Calculated properties

| Crystal | Space group | Method | Net moment [μB per atom] |
|---|---|---|---|
| Ta$_{2}$CoSr$_{3}$O$_{9}$ | P$\bar{3}$m1, No. 164 | r²SCAN+U | 0.00 |
| RuMnNb$_{2}$ | P4/mmm, No. 123 | r²SCAN | 0.00 |
| CuBa$_{3}$ | P4/mmm, No. 123 | r²SCAN | 0.02 |
| SrMgNiP$_{2}$O$_{8}$ | P$\bar{1}$, No. 2 | r²SCAN+U | 0.00 |
| NpPtRb$_{2}$O$_{6}$ | I4/mmm, No. 139 | r²SCAN | 0.10 |
| hollandite KIr4O8 | C2/m | r²SCAN | 0.00 |
| MoTi | Amm2, No. 38 | r²SCAN | 0.00 |
| V$_{3}$TiN$_{4}$ | Pm$\bar{3}$m, No. 221 | r²SCAN | 0.00 |
| Nb$_{2}$PuCs$_{3}$O$_{8}$ | P$\bar{3}$m1, No. 164 | r²SCAN+U | 0.00 |
| CoLa$_{4}$O$_{8}$ | Cmmm, No. 65 | r²SCAN+U | 0.08 |
| FeTa$_{2}$ | P$\bar{3}$m1, No. 164 | r²SCAN | 0.00 |
| In$_{8}$CoLa$_{2}$ | P4/mmm, No. 123 | r²SCAN | 0.00 |
| Na$_{6}$SbF$_{12}$ | R$\bar{3}$, No. 148 | r²SCAN | 0.05 |
| VZr$_{3}$Se$_{8}$ | C2/m, No. 12 | r²SCAN+rVV10 | 0.00 |
| CsWP$_{2}$O$_{8}$ | C2/m, No. 12 | r²SCAN+U | 0.00 |
| AuPtNi$_{14}$ | Amm2, No. 38 | r²SCAN | 0.67 |
| FeSn3 | Cmce | r²SCAN | 0.56 |
| BiTi$_{3}$H | Pm$\bar{3}$m, No. 221 | r²SCAN | 0.00 |
| Tl-2201 (Tl-2201) | I4/mmm, No. 139 | r²SCAN | 0.00 |
| Zr$_{3}$NiS$_{6}$ | R$\bar{3}$, No. 148 | r²SCAN | 0.00 |
| Ti9Cr4Fe | P63/mmc | r²SCAN | 0.22 |
| Co$_{2}$CdSrF$_{8}$ | Cmmm, No. 65 | r²SCAN+U | 0.00 |
| Ce$_{2}$TeSe$_{3}$ | Pma2, No. 28 | r²SCAN+rVV10 | 0.34 |
| AlIr$_{3}$Sc$_{4}$ | P4/mmm, No. 123 | r²SCAN | 0.02 |
| CoMgRbCl$_{5}$ | C2/c, No. 15 | r²SCAN+U+rVV10 | 0.00 |
| KCl$_{2}$F$_{8}$ | I422, No. 97 | r²SCAN | 0.09 |
| CoLa$_{2}$RaS$_{5}$ | I4/mcm, No. 140 | r²SCAN | 0.00 |
| NpI$_{5}$ | P$\bar{1}$, No. 2 | r²SCAN+rVV10 | 0.00 |
| Ir$_{2}$Fe | Cmcm, No. 63 | r²SCAN | 0.00 |
| TiLa$_{2}$BaO$_{5}$ | Immm, No. 71 | r²SCAN+U | 0.00 |
| NaOsO2F2 | P21/c | r²SCAN | 0.00 |
| FeCs$_{3}$Br$_{5}$ | I4/mcm, No. 140 | r²SCAN+U+rVV10 | 0.44 |